We ran r²SCAN+rVV10 on TlPd2S3 in R-3m and found that its net spin moment is 0.00 Bohr magnetons per atom. When LaOsIrSi2 in I-4m2 is calculated with r²SCAN+rVV10, the net spin moment is 0.00 Bohr magnetons per atom. When rhombohedral scandium indium fluoride (ScInF₆) in R3̄, #148 is calculated with r2SCAN, the total (electronic + ionic) dielectric constant is 6.3. We ran r2SCAN on TiAu4 in I4/m and found that its spin polarization of the current (negative for minority spin) is -1 %, its minimum directional plasma frequency is 2.55 eV, its largest principal value of the plasma frequency tensor is 3.23 eV, its ρλ is 25.7 10⁻¹⁶ Ω m², its best-axis resistivity scaling figure of merit ρ0 × λ is 18.7 10⁻¹⁶ Ω m² and its resistivity–mean free path product along the least favorable axis is 31.5 10⁻¹⁶ Ω m².